DFT results

r2SCAN+D4 gives Bi₂Ge₂Po₂Te₃ in P3m1, no. 156 a crystallographic density D_x of 7.78 g/cm³ and a ΔE vs. competing phases of 48 meV per atom. r2SCAN gives Lu₂BeO₄ in P2₁, no. 4 a crystallographic density D_x of 8.98 g/cm³ and a cohesive energy of 6.86 eV atom⁻¹. r2SCAN+U predicts that BaMoO₃ in P4/mmm, no. 123 has a crystallographic density D_x of 6.89 g/cm³, a ΔE vs. competing phases of 20 meV per atom and an electronic DOS g(E_F) of 0.14 per eV per atom. When BaMoO3 (cubic perovskite, Pm-3m) is measured, the density is 7.08 g/cm³ (theoretical density). r2SCAN+rVV10 gives K6Mg5(CO3)8 in R-3m a crystallographic density D_x of 2.77 g/cm³, a ΔE vs. competing phases of 41 meV per atom and a cohesive energy of 5.47 eV atom⁻¹. r2SCAN+U predicts that Rb2FeAuF6 in Fm-3m has a crystallographic density D_x of 5.34 g/cm³ and a ΔE vs. competing phases of 141 meV per atom. r2SCAN+rVV10 gives Na₃AsSe₃ in P2₁3, no. 198 a crystallographic density D_x of 3.70 g/cm³, a ΔE vs. competing phases of -43 meV per atom and a cohesive energy of 3.03 eV atom⁻¹. r2SCAN+D4 gives P₂S₈ in C2/c, no. 15 a crystallographic density D_x of 2.07 g/cm³ and a ΔE vs. competing phases of 98 meV per atom. r2SCAN gives LiLa₂IrO₆ in P2₁/c, no. 14 a crystallographic density D_x of 7.72 g/cm³, a ΔE vs. competing phases of -38 meV per atom and a cohesive energy of 5.94 eV atom⁻¹. r2SCAN+rVV10 gives Se₄SCl₂ in P1, no. 1 a crystallographic density D_x of 3.65 g/cm³, a ΔE vs. competing phases of 65 meV per atom and a cohesive energy of 2.49 eV atom⁻¹. r2SCAN predicts that NdThRu3Si3 in P4/nmm has a crystallographic density D_x of 8.60 g/cm³, a ΔE vs. competing phases of -1 meV per atom and an electronic DOS g(E_F) of 0.50 per eV per atom. r2SCAN predicts that MoRuP in Pnma (no spin) has a crystallographic density D_x of 9.39 g/cm³, a cohesive energy of 5.66 eV atom⁻¹ and an electronic DOS g(E_F) of 0.79 per eV per atom. r2SCAN gives TlLaHf2S6 in Pmc21 a crystallographic density D_x of 6.30 g/cm³, a ΔE vs. competing phases of 35 meV per atom and a cohesive energy of 5.42 eV atom⁻¹. r2SCAN+rVV10 gives MgAl₂Te₂Br₂ in P3m1, no. 156 a crystallographic density D_x of 3.95 g/cm³, a ΔE vs. competing phases of 17 meV per atom and a cohesive energy of 3.44 eV atom⁻¹. r2SCAN predicts that Nb₃Co₅Ga in P6₃/mcm, no. 193 has a crystallographic density D_x of 8.80 g/cm³, a ΔE vs. competing phases of 47 meV per atom, a cohesive energy of 5.25 eV atom⁻¹ and an electronic DOS g(E_F) of 0.73 per eV per atom. PBE predicts that RbCrCl3 in P63/mmc has a crystallographic density D_x of 2.97 g/cm³, a ΔE vs. competing phases of 86 meV per atom and a cohesive energy of 3.23 eV atom⁻¹. r2SCAN gives Rh2BeAl2 in P4/nmm a crystallographic density D_x of 7.05 g/cm³, a cohesive energy of 5.15 eV atom⁻¹ and an electronic DOS g(E_F) of 0.29 per eV per atom.